Calculated properties

gaseous SnH2Ph, name: dihydrido(phenyl)tin by binary-encounter-Bethe (BEB) theory on G0W0 levels//ωB97X-D3(BJ) (remark: not checked against measurements) => total electron-impact ionization cross section at 50 eV 18.9 Å², total electron-impact ionization cross section at 70 eV 19.3 Å², total electron-impact ionization cross section at 100 eV 18.3 Å², total electron-impact ionization cross section at 200 eV 14.0 Å², total electron-impact ionization cross section at 500 eV 7.99 Å², total electron-impact ionization cross section at 1000 eV 4.79 Å²
gaseous FeCpEt(CO), name: carbonyl(cyclopentadienyl)(ethyl)iron by binary-encounter-Bethe (BEB) theory on G0W0 levels//ωB97X-D3(BJ) (remark: not checked against measurements; a ground state's spin is unsure) => total electron-impact ionization cross section at 50 eV 23.5 Å², total electron-impact ionization cross section at 70 eV 25.3 Å², total electron-impact ionization cross section at 100 eV 25.2 Å², total electron-impact ionization cross section at 200 eV 20.8 Å², total electron-impact ionization cross section at 500 eV 12.8 Å², total electron-impact ionization cross section at 1000 eV 7.87 Å²
gaseous Mo(dmae)2, name: bis(2-dimethylaminoethoxo)molybdenum by binary-encounter-Bethe (BEB) theory on G0W0 levels//ωB97X-D3(BJ) (remark: not checked against measurements; a ground state's spin is unsure) => total electron-impact ionization cross section at 50 eV 38.6 Å², total electron-impact ionization cross section at 70 eV 40.7 Å², total electron-impact ionization cross section at 100 eV 39.6 Å², total electron-impact ionization cross section at 200 eV 31.5 Å², total electron-impact ionization cross section at 500 eV 18.6 Å², total electron-impact ionization cross section at 1000 eV 11.3 Å²
gaseous Sn(MeCp)2, name: bis(methylcyclopentadienyl)tin by binary-encounter-Bethe (BEB) theory on Hartree-Fock orbitals with an ωB97M-V threshold (remark: not checked against measurements) => total electron-impact ionization cross section at 50 eV 30.5 Å², total electron-impact ionization cross section at 70 eV 31.7 Å², total electron-impact ionization cross section at 100 eV 30.4 Å², total electron-impact ionization cross section at 200 eV 23.6 Å², total electron-impact ionization cross section at 500 eV 13.6 Å², total electron-impact ionization cross section at 1000 eV 8.19 Å²
gaseous AlMeI, name: iodo(methyl)aluminium by binary-encounter-Bethe (BEB) theory on G0W0 levels//ωB97X-D3(BJ) (remark: not checked against measurements) => total electron-impact ionization cross section at 50 eV 12.6 Å², total electron-impact ionization cross section at 70 eV 12.3 Å², total electron-impact ionization cross section at 100 eV 11.3 Å², total electron-impact ionization cross section at 200 eV 8.17 Å², total electron-impact ionization cross section at 500 eV 4.48 Å², total electron-impact ionization cross section at 1000 eV 2.64 Å²
gaseous GaMe(nBu), name: butyl(methyl)gallium by binary-encounter-Bethe (BEB) theory on G0W0 levels//ωB97X-D3(BJ) (remark: not checked against measurements) => total electron-impact ionization cross section at 50 eV 18.1 Å², total electron-impact ionization cross section at 70 eV 18.9 Å², total electron-impact ionization cross section at 100 eV 18.3 Å², total electron-impact ionization cross section at 200 eV 14.4 Å², total electron-impact ionization cross section at 500 eV 8.60 Å², total electron-impact ionization cross section at 1000 eV 5.29 Å²
gaseous HfCl(OEt), name: chloro(ethoxo)hafnium by binary-encounter-Bethe (BEB) theory on G0W0 levels//ωB97X-D3(BJ) (remark: not checked against measurements; the spin-orbit correction may lower a closed shell slightly too much) => total electron-impact ionization cross section at 50 eV 15.8 Å², total electron-impact ionization cross section at 70 eV 16.4 Å², total electron-impact ionization cross section at 100 eV 15.7 Å², total electron-impact ionization cross section at 200 eV 12.3 Å², total electron-impact ionization cross section at 500 eV 7.14 Å², total electron-impact ionization cross section at 1000 eV 4.32 Å²
gaseous Ru(allyl)2(cod), name: bis(allyl)(1,5-cyclooctadiene)ruthenium by binary-encounter-Bethe (BEB) theory on G0W0 levels//ωB97X-D3(BJ) (remark: not checked against measurements) => total electron-impact ionization cross section at 50 eV 45.5 Å², total electron-impact ionization cross section at 70 eV 47.3 Å², total electron-impact ionization cross section at 100 eV 45.5 Å², total electron-impact ionization cross section at 200 eV 35.6 Å², total electron-impact ionization cross section at 500 eV 20.7 Å², total electron-impact ionization cross section at 1000 eV 12.5 Å²
gaseous Nb(NH2)3, name: triamidoniobium by binary-encounter-Bethe (BEB) theory on G0W0 levels//ωB97X-D3(BJ) (remark: not checked against measurements) => total electron-impact ionization cross section at 50 eV 15.0 Å², total electron-impact ionization cross section at 70 eV 15.6 Å², total electron-impact ionization cross section at 100 eV 15.0 Å², total electron-impact ionization cross section at 200 eV 11.8 Å², total electron-impact ionization cross section at 500 eV 6.93 Å², total electron-impact ionization cross section at 1000 eV 4.19 Å²
gaseous IrCp(NCMe), name: (acetonitrile)(cyclopentadienyl)iridium by binary-encounter-Bethe (BEB) theory on G0W0 levels//ωB97X-D3(BJ) (remark: not checked against measurements) => total electron-impact ionization cross section at 50 eV 25.4 Å², total electron-impact ionization cross section at 70 eV 26.6 Å², total electron-impact ionization cross section at 100 eV 25.7 Å², total electron-impact ionization cross section at 200 eV 20.4 Å², total electron-impact ionization cross section at 500 eV 11.9 Å², total electron-impact ionization cross section at 1000 eV 7.24 Å²
gaseous TiCp2Me, name: bis(cyclopentadienyl)(methyl)titanium by binary-encounter-Bethe (BEB) theory on G0W0 levels//ωB97X-D3(BJ) (remark: not checked against measurements) => total electron-impact ionization cross section at 50 eV 30.9 Å², total electron-impact ionization cross section at 70 eV 32.3 Å², total electron-impact ionization cross section at 100 eV 31.2 Å², total electron-impact ionization cross section at 200 eV 24.5 Å², total electron-impact ionization cross section at 500 eV 14.3 Å², total electron-impact ionization cross section at 1000 eV 8.65 Å²
gaseous SbMe2(NiPr2), name: (diisopropylamido)dimethylantimony by binary-encounter-Bethe (BEB) theory on G0W0 levels//ωB97X-D3(BJ) (remark: not checked against measurements) => total electron-impact ionization cross section at 50 eV 30.9 Å², total electron-impact ionization cross section at 70 eV 32.2 Å², total electron-impact ionization cross section at 100 eV 30.8 Å², total electron-impact ionization cross section at 200 eV 23.8 Å², total electron-impact ionization cross section at 500 eV 13.7 Å², total electron-impact ionization cross section at 1000 eV 8.24 Å²
gaseous SnCp2, name: bis(cyclopentadienyl)tin by binary-encounter-Bethe (BEB) theory on G0W0 levels//ωB97X-D3(BJ) (remark: not checked against measurements) => total electron-impact ionization cross section at 50 eV 28.9 Å², total electron-impact ionization cross section at 70 eV 29.7 Å², total electron-impact ionization cross section at 100 eV 28.2 Å², total electron-impact ionization cross section at 200 eV 21.7 Å², total electron-impact ionization cross section at 500 eV 12.4 Å², total electron-impact ionization cross section at 1000 eV 7.46 Å²
gaseous Ga(C5Me5), name: (pentamethylcyclopentadienyl)gallium by binary-encounter-Bethe (BEB) theory on G0W0 levels//ωB97X-D3(BJ) (remark: not checked against measurements) => total electron-impact ionization cross section at 50 eV 29.3 Å², total electron-impact ionization cross section at 70 eV 30.5 Å², total electron-impact ionization cross section at 100 eV 29.4 Å², total electron-impact ionization cross section at 200 eV 23.2 Å², total electron-impact ionization cross section at 500 eV 13.7 Å², total electron-impact ionization cross section at 1000 eV 8.37 Å²
gaseous IrCp(N2), name: (cyclopentadienyl)(dinitrogen)iridium by binary-encounter-Bethe (BEB) theory on G0W0 levels//ωB97X-D3(BJ) (remark: not checked against measurements) => total electron-impact ionization cross section at 50 eV 22.4 Å², total electron-impact ionization cross section at 70 eV 23.3 Å², total electron-impact ionization cross section at 100 eV 22.6 Å², total electron-impact ionization cross section at 200 eV 17.9 Å², total electron-impact ionization cross section at 500 eV 10.6 Å², total electron-impact ionization cross section at 1000 eV 6.41 Å²
gaseous TiCp(OMe), name: (cyclopentadienyl)(methoxo)titanium by binary-encounter-Bethe (BEB) theory on G0W0 levels//ωB97X-D3(BJ) (remark: not checked against measurements) => total electron-impact ionization cross section at 50 eV 20.5 Å², total electron-impact ionization cross section at 70 eV 21.6 Å², total electron-impact ionization cross section at 100 eV 21.1 Å², total electron-impact ionization cross section at 200 eV 16.9 Å², total electron-impact ionization cross section at 500 eV 9.99 Å², total electron-impact ionization cross section at 1000 eV 6.08 Å²
gaseous MnCp(CO)2(CNMe), name: dicarbonyl(cyclopentadienyl)(methyl isocyanide)manganese by binary-encounter-Bethe (BEB) theory on G0W0 levels//ωB97X-D3(BJ) (remark: not checked against measurements) => total electron-impact ionization cross section at 50 eV 27.3 Å², total electron-impact ionization cross section at 70 eV 29.5 Å², total electron-impact ionization cross section at 100 eV 29.4 Å², total electron-impact ionization cross section at 200 eV 24.3 Å², total electron-impact ionization cross section at 500 eV 14.8 Å², total electron-impact ionization cross section at 1000 eV 9.11 Å²